Computed values

r²SCAN predicts that Co₄ZnGa₁₁ (111) (space group P2/m, monoclinic) (remark: on the CoGa2 side of (111), next to Co) has a kinetic barrier to dissociation of surface-bound H₂ with the r2SCAN meta-GGA of 0.08 eV, a H₂ dissociated-state energy with the fragments next to each other (r2SCAN meta-GGA) of -0.85 eV and a r2SCAN transition-state energy for H₂ dissociation of -0.80 eV.

r²SCAN gives the (0001) surface of Zr4Al2S (space group R-3m) (remark: on (0001), next to Zr) a kinetic barrier to dissociation of surface-bound H₂ with the r2SCAN meta-GGA of 0.02 eV, a r2SCAN transition-state energy for H₂ dissociation of -0.13 eV and a H₂ dissociated-state energy with the fragments next to each other (r2SCAN meta-GGA) of -1.63 eV.

r²SCAN gives the (112) surface of LiSr2Ga7 (space group P-4m2) (remark: on (112), next to Li and Sr) a kinetic barrier to dissociation of surface-bound H₂ with the r2SCAN meta-GGA of 0.43 eV, a r2SCAN E_act for surface dissociation of H₂ (gas-phase initial state) of 0.336 eV and a r2SCAN transition-state energy for H₂ dissociation of 0.34 eV.

r²SCAN gives tetragonal barium tungsten oxide (001) (remark: on (001), next to Ba, O and W) a kinetic barrier to dissociation of surface-bound H₂ with the r2SCAN meta-GGA of 1.49 eV, a r2SCAN E_act for surface dissociation of H₂ (gas-phase initial state) of 1.412 eV and a r2SCAN transition-state energy for H₂ dissociation of 1.41 eV.

r²SCAN gives rock-salt zirconium(IV) carbide (100) (remark: on (100), next to C and Zr) a kinetic barrier to dissociation of surface-bound H₂ with the r2SCAN meta-GGA of 0.62 eV, a r2SCAN E_act for surface dissociation of H₂ (gas-phase initial state) of 0.5 eV, a H₂ dissociated-state energy with the fragments next to each other (r2SCAN meta-GGA) of 0.31 eV and a r2SCAN transition-state energy for H₂ dissociation of 0.50 eV.

r²SCAN predicts that scheelite-type hafnium germanate (001) (remark: on (001), next to Hf and O) has a kinetic barrier to dissociation of surface-bound H₂ with the r2SCAN meta-GGA of 0.93 eV, a r2SCAN E_act for surface dissociation of H₂ (gas-phase initial state) of 0.849 eV, a H₂ dissociated-state energy with the fragments next to each other (r2SCAN meta-GGA) of 0.82 eV and a r2SCAN transition-state energy for H₂ dissociation of 0.85 eV.

r²SCAN gives LiCaAu₅ (110) (space group I4̄m2, tetragonal) (remark: on the CaAu2 side of (110), next to Au) a kinetic barrier to dissociation of surface-bound H₂ with the r2SCAN meta-GGA of 0.76 eV, a r2SCAN E_act for surface dissociation of H₂ (gas-phase initial state) of 0.65 eV, a H₂ dissociated-state energy with the fragments next to each other (r2SCAN meta-GGA) of 0.04 eV and a r2SCAN transition-state energy for H₂ dissociation of 0.65 eV.

r²SCAN gives ordered ZnSe₀.₂₅S₀.₇₅ (112̄0) (space group R3m, rhombohedral) (remark: on (11−20), next to S and Zn) a kinetic barrier to dissociation of surface-bound H₂ with the r2SCAN meta-GGA of 1.14 eV, a r2SCAN E_act for surface dissociation of H₂ (gas-phase initial state) of 1.071 eV, a H₂ dissociated-state energy with the fragments next to each other (r2SCAN meta-GGA) of 0.80 eV and a r2SCAN transition-state energy for H₂ dissociation of 1.07 eV.